Simulation summary

| Compound | Space group | Case | Functional | Remark | Result |
|---|---|---|---|---|---|
| Au | Fm-3m | F on Au's site | DFT-r2SCAN | not checked against measurements | site energy of F relative to its most favourable site, E_f − E_f,min 0.00 eV |
| surface reaction Si(CH3)2(OC(CH3)(CHC(CH3)(O)))(ads) → Si(CH3)(OC(CH3)(CHC(CH3)(O)))(ads) + CH3(ads) on Co(0001) | - | - | r2SCAN+rVV10//rev-vdW-DF2 | not checked against measurements; its magnetic state may differ from rev-vdW-DF2's | energy of reaction with all species adsorbed separately -0.17 eV |
| perovskite (SrTiO3)_8 containing 4 substitutional Zr at Ti positions | - | one quasi-random structure, cell and atomic positions fully optimized | r2SCAN+rVV10 | not checked against measurements | energy of formation from the perovskites, 0.5 SrTiO3 + 0.5 SrZrO3 93.1 meV per formula unit |
| O vacancy with 2 added H near the a-SiO2/a-InGaZnO4 interface (model 2) | - | distance from interface 2 into the amorphous SiO2: 5.7 Å | HISS | one site in one model; a metastable level in HSE06; the passivant doesn't stay bonded at the defect; includes a wider rearrangement of the stack; an unsure charge correction; the same calculation in HSE06 missed its lab check | trap energy ET − EV for the +4/+2 transition, with respect to the a-InGaZnO4 valence band 3.43 eV |
| GaN (wurtzite), Sr content 4.17% and Si content 4.17% of cation sites | - | fully relaxed Ga44Sr2Si2N48 supercell, one special quasi-random structure | r2SCAN+rVV10 | - | density ρ 5.967 g cm⁻³; ω_eff,⊥ of the polar phonons (⊥ c) 543 1/cm; effective polar phonon frequency along c 518 1/cm |
| interstitial H at the asymmetric 52.2° grain boundary (3 -4 0)/(2 -11 10) (Σ75) in fcc Cu | - | site ranked 3 of 151 from the most stable by a learned potential, 1.04 solute atoms per nm² | PBEsol + Landauer transport | the same calculation in r2SCAN missed its lab check on pure metals' clean boundaries; may depend on the cell's size; may not be converged | solute-induced increase in specific grain boundary resistance 0 fΩ m²; specific resistance (resistance × area) 0.195 fΩ m²; 1 − T̄ (T̄ = mean electron transmission probability) 18.6 %; Landauer conductance per unit area 0.9518 ×10¹⁵ S/m² |
| β-gallium sesquioxide | C2/m | As substituting for O (AsO), As off-center from the threefold O site adjoining two tetrahedrally coordinated Ga, charge state -1, at 1×10²⁰ defects cm⁻³, direction-averaged, excluding scattering by free carriers | PBEsol (partly with r2SCAN force constants) + T-matrix and Boltzmann transport | the same calculation in r2SCAN missed its lab check on dopants that give free carriers; the defect's scattering is probably a little low; probably a little high, from the phonon mesh | relative lowering of the 300 K lattice thermal conductivity 25 %; defect contribution to the thermal resistivity at 300 K 20 m K/kW |
| gas-phase reaction NbCl4(OiPr) → NbCl4 + OiPr | - | - | PBE0-D3(BJ) | not checked against measurements | BDE_298 317.3 kJ/mol; molar reaction entropy Δ_rS_m at 298 K and 1 bar 189 J/(mol K) |
| SiHI* → SiI* + H* on the Si-terminated NbSi2(10-12) surface | - | - | r2SCAN+rVV10//rev-vdW-DF2 | not checked against measurements; a pose with a barely broken bond is lower | energy of reaction with all species adsorbed separately -0.53 eV |
| amorphous In-Ga-Zn oxide (In:Ga:Zn = 5:1:3) | - | O atom (bonded to 1 In and 2 Zn; 3.45 Å from the defect) at an O vacancy holding one H (charge +1; as H on metal; the missing O was bonded to 1 Ga and 2 Zn; nearest metals Ga at 1.8 Å, Zn at 2.0 Å, Zn at 2.3 Å, Zn at 2.9 Å and Zn at 3.2 Å) | LAK on r2SCAN geometries | such values missed their lab check; a learned potential made the glass | nuclear quadrupole coupling constant C_Q of ¹⁷O -1.89 MHz |
| SiHN(C(CH3)(NCH3))(CH3)* → Me-amd* + SiH* on the Co/Si-terminated CoSi(100) surface | - | Me-amd: N,N'-dimethylacetamidinate | rev-vdW-DF2 | - | length of the breaking N-Si bond in the transition state 2.52 angstrom; modulus of the imaginary harmonic frequency of the transition structure on a rigid slab 50 1/cm; Bader charge on the adsorbate in the transition state (net) -0.28 e; ZPE correction to Ea,fwd -0.02 eV |
| CH3C(ads) → CH2C(ads) + H(ads) on Si-terminated RhSi(011) (MnP type, axes b < a < c) | - | - | RPBE//rev-vdW-DF2 | - | forward barrier Ea,fwd, referenced to the adsorbed reactant 0.75 eV |